DFT results

When SrF3 (P2_1/m) is calculated with r²SCAN, the electron effective mass is 3.70 electron masses.

When USr2K3O6 (C2/m) is calculated with r2SCAN+U, the electron effective mass is 4.50 electron masses.

We ran r2SCAN+U on CrSiO3 (C2/c) and found that its electron effective mass is 2.60 electron masses.

We ran r²SCAN on BeP (C2/m) and found that its electron effective mass is 0.40 electron masses.